Calculated properties

Crystal; Space group; Method; Volume [Å³/atom]
Ti₂TaCo; P4/mmm, No. 123; EAM (force field); 16.1
Mg₃NiO₄; Cmmm, No. 65; r²SCANh; 9.1